Calculated properties

DFT-r2SCAN gives NbMo7 (P4/mmm) a superconducting temperature at other mu star (0.10) of 0.00 K and a superconducting temperature at other mu star (0.16) of 0.00 K.
r2SCAN+U predicts that Ba2V2O5 (No. 123) (remark: has imaginary modes; may be too low, without LO-TO splitting) has a highest phonon frequency of 631 cm-1.
r2SCAN + SOC gives hole carriers in bismuth niobate (No. 15) a Seebeck coefficient at 900 K (doping 1e+18 per cm³) of 741 μV/K, a Seebeck coefficient at 900 K (doping 1e+19 per cm³) of 542 μV/K, a Seebeck coefficient at 900 K (doping 1e+20 per cm³) of 345 μV/K and a Seebeck coefficient at 900 K (doping 1e+21 per cm³) of 155 μV/K.
r2SCAN+rVV10 gives 3R-zirconium dichloride an energy above hull of 0.0 meV/atom, a cohesive energy of 4.91 eV/atom and a density of 4.19 g/cm³.